Calculated properties

Calculations on gaseous 1,3,5-C6H3F3 (name: 1,3,5-trifluorobenzene) with G0W0@ωB97X-D3(BJ)//ωB97X-D3(BJ) yield a vertical ionization energy from occupied level 7 (counted from the HOMO, degenerate levels as one) of 17.0 eV, a vertical ionization energy from occupied level 8 (counted from the HOMO, degenerate levels as one) of 17.5 eV, a vertical ionization energy from occupied level 9 (counted from the HOMO, degenerate levels as one) of 17.8 eV, a vertical ionization energy from occupied level 10 (counted from the HOMO, degenerate levels as one) of 18.6 eV and a vertical ionization energy from occupied level 11 (counted from the HOMO, degenerate levels as one) of 19.7 eV.
With PBE0-D3(BJ)//ωB97X-D3(BJ), we obtain for the gas-phase dissociative ionization e⁻ + VEt4 → VEt3 + C2H5⁺ + 2 e⁻ (remark: not checked against measurements) a thermodynamic energy threshold E_thr at 0 K of 10.08 eV.
Calculations on a H–Al defect pair (Hᵢ–Al_{Si}) in 4H-SiC (space group P6₃mc) (at the k site of Si, total magnetic moment 1 μ_B for q = -1 and 0 μ_B for q = -2) with HISS (remark: one charge is never the lowest (negative U); the pair isn't bound at some charges; such values missed their lab check) yield a vertical transition energy for radiative electron capture, initial charge state -1 of 0.83 eV, a vertical electron photoionization energy of the defect in charge state -2 of 2.56 eV, a vertical photoluminescence energy for hole capture at charge -2 of 1.12 eV and a vertical photoionisation energy for hole release from charge state -1 of 2.85 eV.
Calculations on Mg on Si's site next to interstitial Li in alpha-quartz SiO2 (space group P3221) (charge +1, spin 1, about C2 symmetry, nucleus: O with 1 Si at 1.68 Å and 1 Mg at 1.96 Å, with the most spin, mean of 2 alike) with r²SCAN on HSE06 geometries (remark: the ground state is unsure) yield an oxygen-17 quadrupole coupling constant (QCC) of -13.1 MHz and a net unpaired spin inside the atomic Voronoi polyhedron of 0.779 electrons.
With transition-state theory on RPBE with PBEsol's prefactor, we obtain for a Cr monomer at a close-packed step on Rh(100) (remark: the same calculation in r2SCAN+rVV10 missed its lab check on barriers; functionals disagree on its spin) a hop-over (roll-over) step-descent rate per path at 25 °C of 0.00041 s⁻¹, a hop-over (roll-over) step-descent rate per path at 100 °C of 0.68 s⁻¹, a hop-over (roll-over) step-descent rate per path at 250 °C of 3200 s⁻¹ and a hop-over (roll-over) step-descent rate per path at 400 °C of 350000 s⁻¹.
With DFT (PBEsol), we obtain for a single Re adatom on bare monoclinic HfO2(-111) (unreacted with the surface) (remark: the same calculation in r2SCAN+rVV10 missed its lab check; rests on an intact structure that is metastable against reacting with the surface) an adatom binding energy E_b, free-atom reference (positive = bound) of 2.72 eV.
Calculations on an O atom (neighbours Zn at 1.94 Å (which has 4 O), Zn at 1.96 Å (4 O), Zn at 1.96 Å (4 O), Zn at 2.03 Å (5 O)) in a-In-Zn-O (cation ratio In:Zn = 1:5) (undefected host, quenched structure no. 5) with r2SCAN meta-GGA (remark: not checked against measurements; a learned potential made the glass) yield an O 1s XPS binding energy shift (initial-state approximation) referenced to the mean of all O sites in the defect-free film of 0.12 eV.
With HSE06 ΔSCF on r²SCAN+rVV10 geometries, we obtain for a Cl atom (in Cl3Hf; bonded to Hf; Cl-Hf 2.30 Å) of the adsorbed product of the step S-H* + HfCl4 → S-HfCl3* + HCl on (SH + H)/Ge(100)-(2×1) (one pair per dimer, all SH on one side of the row) (at a coverage of 0.78/nm²) (remark: its lab check passed, but had no case like this; the product may have lower forms) a Cl 2p3/2 core ionization energy (relative to the vacuum level of the surface with no adsorbate, calibrated using one experimental peak) of 204.36 eV.
With PBEsol ΔSCF on r²SCAN+rVV10 geometries, we obtain for a Si atom (bonded to 3 O and C) of intact adsorbed (3-aminopropyl)triethoxysilane on OH-terminated m-ZrO₂(1̄11) (4.5 bridging OH nm⁻²) (at a coverage of 0.75/nm²) (remark: not checked against measurements; a bond of the surface opens) a core-level Si 2p3/2 binding-energy shift (relative to Si bonded to 3 O and C in gaseous APTES) of 0.21 eV.
Calculations on N_O point defect close to the interface of amorphous Al₂O₃ on amorphous InGaZn₄O₇ (2.2 Å into the amorphous InGaZn4O7 from interface 1, at a site bonded to 4 Zn, Fermi level at the VBM of amorphous InGaZn4O7, against N2 molecules and O2 molecules) with HISS (remark: one site in one model; includes a wider rearrangement of the stack; not checked against measurements) yield a formation energy (q = +5) of -4.22 eV and a formation energy (q = +4) of -2.76 eV.
With r2SCAN meta-GGA, we obtain for a freestanding 1.14 nm (110) film of Cu (space group Fm3̄m) (9 atomic layers thick, top surface covered by an ordered nitrogen overlayer at 5.5 atoms nm⁻²) (remark: the adsorbed layer is unstable against desorbing as molecules) a separation of atomic planes 1 and 2 from the top after relaxation of 1.241 Å, a separation of atomic planes 2 and 3 from the top after relaxation of 1.331 Å and a separation of atomic planes 3 and 4 from the top after relaxation of 1.249 Å.
Calculations on an O atom (bonded to 3 Ga at 1.86 to 1.98 Å) in amorphous Ga2O3 (defect-free, quenched sample 5) with r²SCAN with semicore states (remark: such values missed their lab check; a learned potential made the glass) yield a nuclear quadrupole coupling constant C_Q of ¹⁷O of 5.35 MHz.
Calculations on the transfer of one iodine atom from AlI₃* to the surface, leaving AlI₂*, on Al/Co-terminated CoAl(110) at an initial coverage of 14.3 Al* per nm² (surface cell area 0.91 nm²) with optB88-vdW//rev-vdW-DF2 (remark: the same calculation in rev-vdW-DF2 missed its lab check on clean surfaces' barriers) yield a transition-state energy relative to the adsorbed reactant of 0.06 eV, an E_TS relative to the gas-phase reactant of -2.73 eV and a ΔE_TS relative to the clean surface (gas-phase reference for both) of 0.54 eV.
With HSE06 hybrid DFT, we obtain for W on Cd's site in zinc-blende CdTe (space group F-43m) (in its lowest form at each charge) (remark: not checked against measurements) a V_rel (q = +2, E_F = VBM) of 7.5 Å³, a relaxation volume in charge state +2 with the Fermi level at the conduction band minimum of 35.0 Å³, a ∂E^f/∂ε_biax, (001) plane, tensile ε > 0, q = +2, E_F = VBM of -13 meV/% and a strain derivative of the defect formation energy under uniaxial tension along [110], charge state +2, Fermi level at the VBM of -6 meV/%.
With r²SCAN on HSE06 geometries, we obtain for a Ga–F defect pair (Ga_{Al}–F_{O}) in corundum (Al₂O₃) (charge 0, spin 1/2, about C1 symmetry, nucleus: O with 3 Al at 1.81 to 1.93 Å and 1 Ga at 2.25 Å, 2.25 Å from the atom with the most spin) (remark: this charge is never the stable one; in a test radical the isotropic part was over 25% off the all-electron value) a ¹⁷O hyperfine coupling (A_xx + A_yy + A_zz)/3 of -77.2 MHz and an electron–nuclear dipolar coupling constant T for ¹⁷O (A∥ = A_iso + 2T) of -9.46 MHz.
With r²SCAN+rVV10//rev-vdW-DF2, we obtain for CH₃CH(CH₃)OH* → CH₃C(CH₃)OH* + H* on Ru(0001) precovered with 4.9 C₂H₅/nm² (surface cell area 1.02 nm²) (remark: the same calculation in rev-vdW-DF2 missed its lab check on clean surfaces' barriers; the layer has a lower arrangement that the search missed; the search may have missed a lower arrangement of the layer) a transition-state energy relative to the adsorbed reactant of 1.49 eV, an E_TS relative to the gas-phase reactant of 0.70 eV and a ΔE_TS relative to the clean surface (gas-phase reference for both) of 1.03 eV.
Calculations on a Si atom (bonded to 4 O at 1.55 to 1.66 Å; 1.6 Å from the defect's centre; 2.4 Å into the amorphous SiO2 from the interface) at an O dangling bond (backed by one Si) (charge -1; 1.5 Å into the amorphous SiO2 from the interface) in a stack of amorphous SiO2 on monolayer MoS2 with r²SCAN ΔSCF on HSE06+D3(BJ) geometries (remark: atoms' shifts narrowly missed their lab check; one small model of the interface; the frozen core made Si's shifts 12% too large in test molecules) yield a change in the same atom's Si 2p binding energy on introducing the defect of -2.21 eV.
With RPBE, we obtain for interstitial S in Co (space group P63/mmc) (ferromagnetic, under 1 bar each of H2S and H2, if no compound forms) (remark: not checked against measurements) a log10 of the equilibrium concentration of dissolved S in atoms per host atom at 100 °C of -39.3, a log10 of the equilibrium concentration of dissolved S in atoms per host atom at 400 °C of -22.7 and a log10 of the equilibrium concentration of dissolved S in atoms per host atom at 800 °C of -14.9.
Calculations on the reaction of Cu(dmap)2 with OH in the gas phase to form Cu(CH₃N(CH₂)CH₂CH(CH₃)O)(dmap) + H₂O (dmap: 1-dimethylamino-2-propoxide) with transition-state theory with Eckart tunneling on PBE0-D3(BJ)//ωB97X-D3(BJ) (remark: not checked against measurements; spin-contaminated; overstated, as the saddle lies below the reactants) yield a decadic logarithm of the reaction rate constant in cm³ per molecule per second at 100 °C in the high-pressure limit of -10.3, a decadic logarithm of the reaction rate constant in cm³ per molecule per second at 200 °C in the high-pressure limit of -11.0, a decadic logarithm of the reaction rate constant in cm³ per molecule per second at 300 °C in the high-pressure limit of -11.5 and a decadic logarithm of the reaction rate constant in cm³ per molecule per second at 400 °C in the high-pressure limit of -11.9.
Calculations on lone scandium atom on a free-standing one-layer 1H-MoTe₂ membrane with one vacant Te column (two Te atoms missing) with rev-vdW-DF2 on r²SCAN+rVV10 geometries (remark: not checked against measurements; leaving the opening costs more; at its deepest site the atom has taken the place of one Mo, which it pushed off) yield a barrier to cross the sheet from its most stable binding site of 0.98 eV.
With a collision-limit estimate on CCSD(T)//PBE0-D3(BJ), we obtain for the gas-phase reaction SnCl2(NMe2)2 → SnCl(NMe2)2 + Cl (remark: not checked against measurements; the program warned about an electronic state) a log₁₀ of the upper-bound high-pressure-limit rate coefficient in s⁻¹ at 200 °C of -21.4, a log₁₀ of the upper-bound high-pressure-limit rate coefficient in s⁻¹ at 300 °C of -14.5 and a log₁₀ of the upper-bound high-pressure-limit rate coefficient in s⁻¹ at 400 °C of -9.7.
With r²SCAN on r²SCAN+rVV10 geometries, we obtain for a surface Ta atom (bonded to 5 N, and to N of the adsorbate; 0.5 Å below the adsorbate-free surface's top heavy atom; one of 3 alike) beside intact adsorbed Zr(NEtMe)4 on clean, distorted cubic TaN(100) surface (at a coverage of 0.65/nm²) (remark: the thin slab distorts; the surface is metastable, as it has a lower form) a ground-state partial charge on Ta from Bader analysis of 1.88 e, a Bader charge on Ta in the core-hole state, including the charge of the hole of 1.36 e and a max–min spread in initial-state Ta 4f7/2 chemical shifts among like atoms of 0.29 eV.
With HSE06-D3(BJ)//r²SCAN+rVV10, we obtain for the etch reaction ScF3(s) + 3 Hdmae(g) → Sc(dmae)3(g) + 3 HF(g) (dmae = 2-dimethylaminoethoxide) of ScF₃ (bulk) (space group Pm-3m) (remark: only r2SCAN+rVV10 has a lab check's verdict) a total reaction energy per atom removed of 3.64 eV.
Calculations on a free-standing 2.3 nm diameter [110] nanowire of Au (space group Fm-3m) (69 atoms per repeat) with PBEsol on rescaled r²SCAN geometries yield a N(E_F) of 0.339 states/(eV atom).